Q: What does r2SCANh give for Na₄SiSe₄ (space group Pnma)?
A: The net moment is 0.00 μB per atom.

Q: What does r2SCAN give for Mo₂NiB₂H (space group P4/mbm)?
A: The volume is 8.9 Å³ per atom.

Q: What does r2SCAN give for MgGa2 (space group P63/mmc)?
A: The net moment is 0.00 μB per atom.

Q: What does r2SCAN give for W11Mo2C13 (space group P-6m2)?
A: The density is 14.55 g/cm³, the energy above competing phases is 1 meV/atom, the cohesive energy is 7.79 eV/atom and the states at Fermi level is 0.14 per eV per atom.

Q: What does r2SCAN give for europium difluoride (EuF₂) (space group P-62m)?
A: The density is 7.22 g/cm³, the energy above competing phases is 10 meV/atom and the cohesive energy is 5.39 eV/atom.
When EuF2 (cubic, Fm-3m) is measured, the density is 6.495 g/cm³.

Task: estimate the r2SCAN result for tungsten telluride (WTe₂) (space group Pnma).
Answer: net moment 0.00 μB per atom

Task: estimate the r2SCAN result for Li4PdCdGe2 (space group R3m).
Answer: bulk modulus 62 GPa

Task: estimate the r2SCAN+rVV10 result for CuGaSiSe₄ (space group I-4).
Answer: net moment 0.00 μB per atom